DFT results

[PBEsol] BaSrGa2F10 in Imm2 (remark: doubtful): hole mass (harmonic mean over directions) = 2.370 m_e
[optB88-vdW] rhombohedral Br6 Pt1 Sr1 in R-3m: hole mass (harmonic mean over directions) = 1.817 m_e
[r2SCAN+SOC] CaPb3Ge2O8 in C2, -1% uniaxial strain along [010] (remark: doubtful): hole mass (harmonic mean over directions) = 2.064 m_e
[PBEsol] monoclinic Na1 O5 P1 Sn1 in C2/c (remark: doubtful): hole mass (harmonic mean over directions) = 3.319 m_e
[EV93] Mg2ZrGeN4 in P2/m: hole mass (harmonic mean over directions) = 0.403 m_e
[r²SCAN] Ga2 In1 Se2 Te1, two-dimensional structure, uniaxial ΔL/L_0 = +2% along the in-plane direction orthogonal to a shortest lattice vector: hole mass (harmonic mean over directions) = 0.256 m_e, energy relative to the unstrained cell = 2.337 meV/atom, uniaxial stress, positive in tension = 1.160 N/m
[SOGGA] Sr2Lu2O5 in P4/mmm (remark: doubtful): hole mass (harmonic mean over directions) = 1.509 m_e
[PBEsol] trigonal As2 K1 Tl1 Zn2 in P-3m1, at the lattice parameters of KTlZn₂P₂ (remark: doubtful: the gap is so narrow that the bands may be inverted): hole mass (harmonic mean over directions) = 0.131 m_e